rev-vdW-DF2 run on OH-terminated α-cristobalite SiO2(101) with 4.9 single Si-OH groups per nm², band of the Si-O stretch of OH bonded to Hf and Si (one mode per cell) at the reacting site before the step O-HfCl3* + glycol → O-HfCl2(OCH2CH2OH)* + HCl (earlier: HfCl4 binds at O-H and loses Cl as HCl), cell area 1.6 nm² (remark: not checked against measurements; less sure, as it couples to atoms that were held) finished: infrared intensity I_⊥ (per cell, field perpendicular to the surface plane) = 28 km/mol
rev-vdW-DF2 run on β-Si3N4(0001) surface terminated with 6.0 NH2 and 6.0 NH per nm², band of the rock of CH2 bonded to C and N (mixed with the rock of CH3 bonded to C; one mode per cell) at the reacting site after the step N-H* + Hf(NEtMe)4 → N-Hf(NEtMe)3* + HNEtMe, cell area 1.5 nm² (remark: not checked against measurements; the product may have lower forms) finished: infrared intensity I_⊥ (per cell, field perpendicular to the surface plane) = 0.0 km/mol
r2SCAN+rVV10 run on amorphous HfO2 surface with 6.7 OH groups per nm², band of the bend of OH bonded to two Hf (mixed with the Hf-O stretch of OH bonded to two Hf; the 5th highest in wavenumber of 5 such; 5 modes per cell) at the reacting site after the step O-H* + O-HfCl3* → (O)2HfCl2* + HCl (earlier: HfCl4 binds at O-H and loses Cl as HCl), cell area 1.2 nm² (remark: not checked against measurements; one small patch, and a learned potential made the glass; the product may have lower forms) finished: infrared intensity I_⊥ (per cell, field perpendicular to the surface plane) = 91 km/mol
GGA-PBEsol run on amorphous InGaZnO4 surface with 6.9 OH groups per nm², band of the scissor of SiH2 bonded to two O (mixed with the bend of OH bonded to Ga and In; one mode per cell) at the reacting site after the step O-SiH2(NEt2)* + H2O → O-SiH2(OH)* + HNEt2 (earlier: SiH2(NEt2)2 binds at O-H and loses NEt2 as HNEt2), cell area 1.2 nm² (remark: not checked against measurements; one small patch, and a learned potential made the glass; the product may have lower forms; rough, from few k-points) finished: I_IR per cell (in-plane, x + y) = 60 km/mol
rev-vdW-DF2 run on hydroxylated (0001) surface of α-Al2O3 at a bridging OH coverage of 15.3 nm⁻², band of the bend of OH bonded to two Al and Zn (the 2nd highest in wavenumber of 3 such; one mode per cell) at the reacting site after the step O-SiMe3* + ZnEt2 → O-ZnEt* + SiMe3Et (earlier: SiMe3(NMe2) binds at O-H and loses NMe2 as HNMe2), cell area 1.4 nm² (remark: not checked against measurements; the product may have lower forms) finished: infrared intensity I_⊥ (per cell, field perpendicular to the surface plane) = 31 km/mol
r2SCAN+rVV10 run on otherwise H-covered Ge(110), band of the bend of GeH bonded to two Ge (the higher in wavenumber of 2 such; one mode per cell) at the reacting site after the step GeH3* → GeH* + H2(g) (at two bonded surface atoms (Ge-GeH3 and Ge-H)), 1.4 nm² cell (remark: not checked against measurements; the product may have lower forms) finished: infrared intensity I_⊥ (per cell, field perpendicular to the surface plane) = 2.7 km/mol
r2SCAN+rVV10 run on Si(111), with one OH on each top Si atom, band of the Hf-O stretch of O bonded to Hf and Si (mixed with the motion of the slab's own bonds; one mode per cell) at the reacting site after the step O-H* + HfCl4 → O-HfCl3* + HCl, 1.2 nm² cell (remark: not checked against measurements; an idealized termination; the product may have lower forms) finished: infrared intensity I_⊥ (per cell, field perpendicular to the surface plane) = 2.6 km/mol
GGA-PBEsol run on bare Ru(0001), band of the umbrella of CH3 bonded to three Ru (one mode per cell) at the reacting site after the step OMe* → O* + CH3* (earlier: OMe is adsorbed alone), 1.0 nm² cell (remark: not checked against measurements; the product may have lower forms) finished: infrared intensity I_⊥ (per cell, field perpendicular to the surface plane) = 25 km/mol